Calculated properties

Compound, Space group, Case, Functional, Computed VBM–CBM gap [eV], observed
hafnium zinc antimonide (HfZn₂Sb), #119, -, DFT-LDA, 0.00, -
Ga₂In₂PSb₃, #8, at 4.5 GPa, OFR2, 0.47, -
Ga₂CO, #115, -, TASK, 1.74, -
cesium rubidium nickel oxide (Cs₃RbNi₂O₄), #38, -, r2SCAN50, 7.42, -
Hg3Se2Cl2, I213, on the lattice of Hg3Te2Cl2, HISS+SOC, 3.35, unstrained Hg3Se2Cl2 (I213): band gap = 3.2 eV
tetragonal strontium molybdate(VI), -, "+4.5% biaxial strain in the (100) plane, other dimensions held", hybrid DFT (HSE06), 5.22, -
RbLi2ScAs2, P-3m1, -, HSE03, 1.31, -
Hg2GaAl, C2/m, on the lattice of Zn2GaAl, hybrid DFT (HSE06), 0.00, -